Relaxed structures from a DFT study of Se on As's site at the Ga core of the 30° Shockley partial in GaAs (F-43m)

They can include metastable forms and reference structures, such as a clean host or a free molecule. Learned potentials proposed many of the starting structures, and made any amorphous part.

The defect in the dipole's cell (As287Ga288Se, charge +1), relaxed in r2SCAN:
576
Lattice="21.4436 -19.6645 0.9696 20.3312 19.6645 -0.8532 0 0 16.0337" pbc="T T T"
As 12.494 9.406 -0.361
Ga 28.719 10.226 -0.287
As 17.195 6.133 -0.184
As 24.147 6.123 -0.153
Ga 19.515 6.942 -0.152
Ga 26.448 6.943 -0.21
As 19.488 9.395 -0.164
As 26.424 9.391 -0.21
Ga 14.829 10.214 -0.234
Ga 21.803 10.208 -0.158
As 14.855 12.676 -0.206
Ga 24.113 13.478 -0.15
As 21.913 2.851 -0.072
Ga 17.261 3.682 -0.119
Ga 24.215 3.672 -0.099
As 21.805 12.662 -0.122
Ga 17.188 13.485 -0.132
As 24.137 15.931 -0.075
Ga 22.026 0.399 0.045
As 17.252 15.942 -0.047
Ga 19.583 16.776 -0.02
As 12.97 -0.457 0.142
Ga 15.216 0.414 0.053
Ga 26.863 -2.862 0.237
Ga 12.989 -2.917 0.287
As 29.295 -6.939 0.401
As 31.639 -3.589 0.393
Ga 10.73 -6.304 0.469
Ga 31.623 -6.075 0.495
As 10.758 -3.896 0.476
As 8.392 -7.006 0.596
Ga 6.1 -2.901 0.72
Ga 33.99 -2.814 0.86
As 6.14 -0.428 0.86
Ga 3.902 0.442 0.967
As 41.224 -0.424 1.099
Ga 38.936 0.411 1.161
As 4.22 2.884 1.204
As 34.162 -0.355 1.277
Ga 6.582 3.686 1.267
As 6.637 6.143 1.369
Ga 34.581 3.78 1.492
As 34.519 6.207 1.533
Ga 8.983 6.928 1.557
Ga 11.329 10.25 1.617
As 11.428 2.808 1.683
Se 32.186 3.022 1.681
As 13.689 6.13 1.721
Ga 29.89 7.006 1.672
As 29.891 9.441 1.695
As 9.583 -0.622 1.764
Ga 13.744 3.674 1.797
Ga 27.665 3.693 1.847
As 27.612 6.142 1.79
Ga 16.017 6.945 1.805
As 16 9.402 1.784
As 22.959 9.39 1.842
Ga 18.325 10.213 1.838
Ga 25.266 10.204 1.804
As 25.262 12.654 1.835
As 30.035 -0.409 1.947
As 18.433 2.857 1.91
As 25.379 2.854 1.909
Ga 20.745 3.672 1.92
As 20.678 6.123 1.861
Ga 22.988 6.938 1.852
As 18.339 12.669 1.874
Ga 20.659 13.487 1.893
As 23.22 -0.421 2.047
Ga 25.518 0.401 2.008
As 20.709 15.943 1.977
Ga 23.025 16.774 1.958
As 16.279 -0.415 2.113
Ga 11.766 0.395 2.075
Ga 18.576 0.408 2.069
As 18.731 -16.789 2.209
Ga 21.046 -15.955 2.176
As 21.044 -3.686 2.19
Ga 16.411 -2.867 2.216
Ga 23.356 -2.873 2.192
As 21.109 -13.501 2.251
Ga 16.51 -12.665 2.31
Ga 23.43 -12.683 2.261
As 16.502 -10.218 2.334
As 23.452 -10.227 2.289
Ga 18.815 -9.404 2.29
Ga 25.777 -9.415 2.333
As 18.79 -6.953 2.273
As 25.77 -6.957 2.306
Ga 21.103 -6.139 2.257
As 14.118 -3.704 2.307
As 28.053 -3.679 2.287
Ga 30.375 -2.832 2.322
Ga 14.158 -6.156 2.352
Ga 28.096 -6.138 2.379
Ga 9.557 -3.01 2.408
Ga 32.177 0.584 2.437
As 30.45 -10.26 2.484
Ga 11.877 -9.436 2.466
As 11.863 -6.996 2.495
As 32.794 -6.936 2.535
Ga 7.232 -6.2 2.615
As 7.251 -3.757 2.67
Ga 7.494 0.414 2.747
Ga 35.135 -6.151 2.755
As 35.189 -3.689 2.841
Ga 37.548 -2.893 2.936
As 2.832 -0.425 2.976
Ga 0.549 0.42 3.036
As 37.792 -0.438 3.147
Ga 35.51 0.354 3.245
As 7.796 2.826 3.26
As 35.605 2.848 3.467
Ga 10.17 3.586 3.609
As 10.164 6.071 3.594
Ga 33.386 6.998 3.571
As 12.494 9.404 3.649
As 31.053 6.269 3.671
Ga 12.493 6.929 3.699
Ga 28.732 10.227 3.72
As 28.817 2.845 3.836
As 14.927 2.854 3.845
Ga 31.02 3.87 3.794
As 17.189 6.125 3.826
Ga 26.455 6.954 3.804
As 19.489 9.394 3.844
As 26.429 9.402 3.798
Ga 14.826 10.22 3.775
As 14.846 12.684 3.804
As 21.917 2.853 3.933
Ga 17.253 3.672 3.894
Ga 24.216 3.673 3.909
As 24.155 6.125 3.854
Ga 19.51 6.939 3.858
Ga 21.805 10.211 3.851
As 21.816 12.667 3.884
Ga 17.179 13.487 3.881
Ga 24.129 13.487 3.857
As 24.181 15.946 3.93
Ga 22.061 0.402 4.042
Ga 28.906 0.361 3.981
As 17.233 15.943 3.974
Ga 19.562 16.774 3.995
As 19.768 -0.418 4.063
As 26.622 -0.427 4.058
Ga 15.058 0.41 4.087
As 22.183 -16.783 4.173
Ga 17.58 -15.959 4.226
Ga 24.514 -15.952 4.184
As 17.579 -3.69 4.217
As 24.53 -3.695 4.221
Ga 19.881 -2.869 4.185
As 12.733 -0.436 4.198
As 17.64 -13.502 4.299
As 24.585 -13.498 4.269
Ga 19.955 -12.681 4.263
Ga 26.918 -12.686 4.332
As 19.967 -10.226 4.292
Ga 22.285 -9.411 4.289
As 15.329 -6.962 4.34
As 22.267 -6.957 4.271
Ga 17.634 -6.14 4.279
Ga 24.588 -6.148 4.295
Ga 12.941 -2.884 4.3
Ga 26.847 -2.873 4.256
As 13.051 -10.236 4.437
As 26.951 -10.225 4.351
Ga 15.353 -9.408 4.351
As 29.299 -6.936 4.409
As 31.659 -3.588 4.401
Ga 29.286 -9.41 4.46
Ga 10.671 -6.14 4.487
Ga 31.63 -6.075 4.501
As 10.638 -3.662 4.5
As 8.384 -6.992 4.604
Ga 6.169 -2.903 4.722
As 6.415 -0.439 4.817
Ga 34.038 -2.855 4.855
Ga 4.089 0.416 4.938
Ga 32.258 0.654 4.917
As 41.152 -0.425 5.129
Ga 38.866 0.414 5.204
As 4.248 2.872 5.202
As 34.382 -0.435 5.279
Ga 6.597 3.676 5.261
As 6.647 6.137 5.365
Ga 34.523 3.772 5.494
As 34.54 6.205 5.55
Ga 8.987 6.928 5.558
Ga 11.328 10.252 5.625
As 11.386 2.785 5.714
As 32.244 2.977 5.664
As 13.677 6.113 5.734
Ga 29.896 7.006 5.716
As 29.891 9.441 5.712
Ga 13.724 3.65 5.815
Ga 27.66 3.688 5.838
As 27.613 6.14 5.798
Ga 16.009 6.936 5.813
As 15.997 9.395 5.789
Ga 18.324 10.207 5.845
Ga 25.265 10.199 5.815
As 25.256 12.647 5.85
As 30.236 -0.358 5.949
As 18.439 2.857 5.916
As 25.372 2.853 5.919
Ga 20.749 3.671 5.927
As 20.68 6.123 5.868
Ga 22.99 6.936 5.859
As 22.958 9.387 5.85
As 18.342 12.664 5.878
Ga 20.662 13.486 5.896
Ga 18.595 0.408 6.041
Ga 25.48 0.4 6.05
As 20.716 15.942 5.974
Ga 23.032 16.78 5.951
As 16.304 -0.421 6.06
As 23.192 -0.425 6.075
As 18.709 -16.786 6.219
Ga 21.03 -15.954 6.185
As 21.041 -3.687 6.205
Ga 16.413 -2.872 6.21
Ga 23.351 -2.875 6.205
As 21.102 -13.499 6.26
Ga 16.513 -12.658 6.32
Ga 23.423 -12.676 6.271
As 16.507 -10.212 6.348
As 23.452 -10.221 6.297
Ga 18.817 -9.401 6.302
Ga 25.779 -9.408 6.343
As 18.79 -6.95 6.288
As 25.777 -6.949 6.315
Ga 14.163 -6.16 6.346
Ga 21.102 -6.139 6.27
As 14.12 -3.709 6.284
As 28.076 -3.662 6.291
Ga 30.403 -2.797 6.323
Ga 11.626 0.384 6.272
Ga 11.877 -9.441 6.443
As 11.866 -7.002 6.436
Ga 28.106 -6.126 6.386
As 30.451 -10.261 6.49
As 32.79 -6.935 6.547
Ga 7.226 -6.213 6.635
Ga 9.523 -3.009 6.625
As 7.225 -3.774 6.716
Ga 35.13 -6.152 6.776
As 35.175 -3.691 6.879
As 2.87 -0.417 6.914
Ga 7.35 0.434 6.947
Ga 37.527 -2.881 6.958
Ga 0.581 0.421 6.992
As 37.707 -0.42 7.203
As 9.516 -0.615 7.255
Ga 35.416 0.444 7.341
As 7.758 2.852 7.288
As 35.603 2.903 7.483
Ga 10.148 3.603 7.631
As 10.155 6.081 7.606
Ga 33.372 7.004 7.574
Ga 31.072 3.74 7.699
As 31.07 6.187 7.681
Ga 12.489 6.932 7.708
As 12.494 9.406 7.656
Ga 28.721 10.223 7.731
As 28.809 2.883 7.843
As 17.195 6.133 7.833
Ga 26.452 6.939 7.814
As 26.425 9.388 7.807
Ga 14.829 10.213 7.783
As 14.855 12.674 7.811
Ga 28.994 0.439 7.918
As 14.949 2.852 7.852
As 21.913 2.85 7.945
Ga 17.262 3.682 7.899
Ga 24.215 3.671 7.921
As 24.149 6.122 7.865
Ga 19.515 6.942 7.866
As 19.488 9.395 7.853
Ga 21.803 10.208 7.859
As 21.804 12.662 7.895
Ga 17.187 13.486 7.884
Ga 24.113 13.478 7.867
As 24.136 15.931 7.942
As 26.698 -0.413 8.033
As 17.251 15.942 7.97
Ga 19.582 16.777 7.997
As 19.724 -0.416 8.081
Ga 15.216 0.414 8.07
Ga 22.025 0.399 8.062
As 22.189 -16.783 8.17
Ga 17.583 -15.954 8.248
Ga 24.52 -15.955 8.181
As 17.563 -3.684 8.228
As 24.541 -3.686 8.226
Ga 19.867 -2.867 8.195
As 12.971 -0.457 8.158
As 17.642 -13.498 8.311
As 24.588 -13.501 8.268
Ga 19.954 -12.678 8.275
Ga 26.923 -12.697 8.333
As 19.971 -10.224 8.301
Ga 22.288 -9.408 8.299
As 22.274 -6.954 8.279
Ga 17.622 -6.137 8.29
Ga 24.594 -6.141 8.302
Ga 12.989 -2.917 8.304
Ga 26.86 -2.862 8.255
As 13.03 -10.215 8.447
As 26.952 -10.232 8.357
Ga 15.341 -9.406 8.361
As 15.314 -6.956 8.352
As 29.295 -6.94 8.419
As 31.644 -3.59 8.414
Ga 29.284 -9.414 8.467
Ga 10.73 -6.304 8.486
Ga 31.623 -6.074 8.512
As 10.758 -3.896 8.493
As 8.393 -7.009 8.612
Ga 6.099 -2.902 8.737
Ga 33.999 -2.812 8.878
As 6.139 -0.428 8.877
Ga 3.901 0.442 8.984
As 41.224 -0.424 9.116
Ga 38.936 0.412 9.178
As 4.218 2.884 9.22
As 34.163 -0.367 9.297
Ga 6.58 3.686 9.284
As 6.636 6.143 9.386
Ga 34.491 3.755 9.523
As 34.53 6.194 9.553
Ga 8.982 6.928 9.574
Ga 11.328 10.25 9.634
As 11.428 2.808 9.7
As 32.194 2.996 9.7
As 13.689 6.13 9.738
Ga 29.903 7 9.692
As 29.892 9.437 9.712
As 9.583 -0.623 9.781
Ga 13.744 3.674 9.814
As 27.62 6.136 9.808
Ga 16.017 6.946 9.822
As 16 9.402 9.801
Ga 25.268 10.202 9.821
As 18.435 2.857 9.927
As 25.381 2.854 9.928
Ga 20.747 3.672 9.938
Ga 27.673 3.681 9.87
As 20.679 6.123 9.879
Ga 22.99 6.937 9.87
As 22.96 9.389 9.859
Ga 18.325 10.213 9.855
As 18.339 12.669 9.891
As 25.263 12.653 9.852
Ga 20.659 13.487 9.91
As 30.044 -0.412 9.97
Ga 25.517 0.401 10.025
As 20.709 15.943 9.994
Ga 23.025 16.774 9.975
As 16.279 -0.415 10.13
As 23.219 -0.422 10.064
Ga 11.766 0.395 10.092
Ga 18.577 0.409 10.086
As 18.731 -16.788 10.225
Ga 21.044 -15.956 10.192
As 21.044 -3.685 10.207
Ga 16.411 -2.866 10.233
Ga 23.356 -2.872 10.209
As 21.108 -13.501 10.267
Ga 16.503 -12.662 10.328
Ga 23.429 -12.684 10.278
As 23.451 -10.228 10.306
Ga 18.815 -9.402 10.307
Ga 25.776 -9.416 10.349
As 18.792 -6.951 10.29
As 25.768 -6.959 10.323
Ga 21.104 -6.138 10.274
As 14.118 -3.703 10.323
As 28.051 -3.682 10.302
Ga 30.371 -2.828 10.338
As 16.505 -10.215 10.351
Ga 14.158 -6.155 10.368
Ga 28.093 -6.139 10.395
Ga 9.557 -3.011 10.424
Ga 32.169 0.652 10.388
As 30.449 -10.26 10.501
Ga 11.876 -9.435 10.483
As 11.863 -6.995 10.512
As 32.793 -6.937 10.552
Ga 7.234 -6.202 10.631
As 7.251 -3.758 10.686
Ga 35.135 -6.154 10.773
Ga 7.494 0.413 10.763
As 35.191 -3.695 10.858
Ga 37.547 -2.892 10.953
As 2.831 -0.425 10.993
Ga 0.548 0.42 11.053
As 37.79 -0.437 11.163
Ga 35.51 0.364 11.259
As 7.795 2.826 11.276
As 35.62 2.856 11.473
Ga 10.17 3.585 11.625
As 10.164 6.07 11.611
Ga 33.379 6.999 11.572
Ga 31.076 3.849 11.709
As 31.053 6.262 11.697
Ga 12.493 6.93 11.716
As 12.494 9.405 11.666
Ga 28.734 10.225 11.735
As 17.19 6.126 11.842
Ga 26.46 6.951 11.816
As 26.431 9.4 11.815
Ga 14.826 10.219 11.794
As 14.846 12.683 11.823
As 14.928 2.854 11.862
As 28.84 2.858 11.858
Ga 17.254 3.672 11.911
Ga 24.221 3.672 11.927
As 24.158 6.125 11.872
Ga 19.511 6.939 11.875
As 19.489 9.394 11.86
Ga 21.805 10.211 11.867
As 21.816 12.667 11.901
Ga 17.178 13.486 11.898
Ga 24.129 13.487 11.873
As 24.181 15.946 11.947
Ga 28.907 0.376 11.991
As 21.921 2.853 11.952
As 17.233 15.943 11.991
Ga 19.562 16.774 12.012
As 19.769 -0.417 12.081
As 26.625 -0.425 12.072
Ga 15.058 0.41 12.104
Ga 22.062 0.403 12.059
As 22.183 -16.783 12.19
Ga 17.582 -15.959 12.246
Ga 24.513 -15.953 12.202
As 17.58 -3.688 12.234
As 24.531 -3.694 12.237
Ga 19.881 -2.868 12.202
As 12.734 -0.436 12.215
As 17.644 -13.502 12.313
As 24.584 -13.498 12.285
Ga 19.955 -12.68 12.279
Ga 26.917 -12.686 12.349
As 19.968 -10.225 12.308
Ga 22.285 -9.41 12.306
As 22.267 -6.956 12.288
Ga 17.635 -6.139 12.296
Ga 24.588 -6.147 12.312
Ga 12.942 -2.884 12.316
Ga 26.847 -2.871 12.269
As 26.951 -10.225 12.368
Ga 15.353 -9.406 12.366
As 15.33 -6.96 12.357
As 29.298 -6.937 12.425
As 31.659 -3.588 12.415
As 13.052 -10.234 12.453
Ga 29.285 -9.411 12.477
Ga 10.671 -6.139 12.504
Ga 31.628 -6.073 12.517
As 10.638 -3.661 12.517
As 8.385 -6.993 12.621
Ga 6.169 -2.903 12.739
As 6.415 -0.44 12.834
Ga 34.039 -2.855 12.868
Ga 32.251 0.633 12.873
Ga 4.089 0.416 12.955
As 41.152 -0.425 13.147
Ga 38.866 0.414 13.218
As 4.248 2.872 13.219
As 34.377 -0.437 13.286
Ga 6.597 3.676 13.277
As 6.647 6.137 13.382
Ga 34.518 3.769 13.486
As 34.541 6.203 13.553
Ga 8.987 6.928 13.575
Ga 11.328 10.253 13.642
As 11.386 2.785 13.731
As 32.244 2.964 13.652
Ga 29.896 7.012 13.717
As 29.891 9.445 13.732
Ga 13.724 3.65 13.832
Ga 27.671 3.688 13.84
As 13.677 6.113 13.751
As 27.615 6.141 13.816
Ga 16.009 6.936 13.83
As 15.997 9.395 13.807
Ga 25.266 10.2 13.829
As 18.439 2.857 13.933
As 25.38 2.855 13.94
Ga 20.749 3.672 13.943
As 20.681 6.123 13.885
Ga 22.99 6.937 13.873
As 22.958 9.388 13.867
Ga 18.324 10.207 13.861
As 25.256 12.648 13.866
As 18.342 12.664 13.895
Ga 20.662 13.486 13.913
As 30.24 -0.36 13.956
As 20.717 15.942 13.991
Ga 23.033 16.78 13.968
As 16.304 -0.421 14.077
As 23.194 -0.423 14.093
Ga 18.595 0.408 14.058
Ga 25.483 0.4 14.062
As 18.715 -16.787 14.237
Ga 21.034 -15.953 14.205
As 21.042 -3.686 14.222
Ga 16.413 -2.872 14.226
Ga 23.353 -2.874 14.221
As 21.103 -13.499 14.277
Ga 16.514 -12.657 14.33
Ga 23.424 -12.676 14.288
As 23.452 -10.221 14.314
Ga 18.818 -9.4 14.318
As 18.79 -6.95 14.304
As 25.776 -6.95 14.331
Ga 21.103 -6.138 14.286
As 14.121 -3.708 14.301
As 28.074 -3.664 14.305
Ga 30.398 -2.795 14.333
Ga 11.626 0.384 14.289
As 16.508 -10.211 14.363
Ga 25.779 -9.408 14.36
Ga 14.163 -6.159 14.362
Ga 28.105 -6.127 14.401
As 30.451 -10.26 14.507
Ga 11.877 -9.438 14.454
As 11.866 -7 14.453
As 32.79 -6.934 14.563
Ga 9.523 -3.008 14.642
Ga 7.227 -6.213 14.65
As 7.225 -3.774 14.732
Ga 35.129 -6.15 14.795
As 35.174 -3.687 14.896
As 2.87 -0.417 14.931
Ga 37.527 -2.882 14.975
Ga 0.582 0.421 15.009
Ga 7.35 0.434 14.964
As 37.708 -0.421 15.221
As 9.516 -0.615 15.272
Ga 35.415 0.434 15.337
As 7.758 2.853 15.305
As 35.602 2.895 15.477
Ga 10.148 3.603 15.648
Ga 31.045 3.776 15.613
As 10.155 6.082 15.622
Ga 33.382 7.01 15.568
As 31.075 6.207 15.699
Ga 12.489 6.932 15.725
Ga 28.999 0.432 15.914
As 14.949 2.852 15.868
As 28.814 2.88 15.866
As 26.702 -0.411 16.05
As 19.725 -0.416 16.098
As 22.192 -16.784 16.189
Ga 24.523 -15.955 16.199
As 17.563 -3.684 16.245
As 24.543 -3.685 16.243
Ga 19.868 -2.867 16.211
Ga 17.591 -15.952 16.264
As 17.642 -13.497 16.324
As 24.589 -13.5 16.285
Ga 19.957 -12.678 16.291
As 19.971 -10.224 16.317
Ga 22.289 -9.407 16.316
As 22.274 -6.953 16.296
Ga 17.623 -6.137 16.306
Ga 24.595 -6.14 16.319
Ga 26.924 -12.696 16.351
As 26.953 -10.232 16.374
Ga 15.343 -9.405 16.374
As 15.315 -6.956 16.368
As 13.031 -10.211 16.461
Ga 29.285 -9.414 16.484
